Computed values

formula; system; method; remark; lasting energy change (of the relaxed slab and whatever left it, at rest, over the untouched slab and the free projectile) [eV]
F-passivated 2×1 Si(100) surface with each dimer atom capped by a single F; one impact of a neutral 50 eV Ar atom, incident at 75° from the normal, on a line that passes 0.63 Å from F 1.5 Å above the top and 1.83 Å from F 1.5 Å above the top, slab at 0 K; r2SCAN+rVV10 on r2SCAN geometries; "not checked against measurements; an atom too slow to escape was removed all the same; one trajectory, not a mean"; 8.98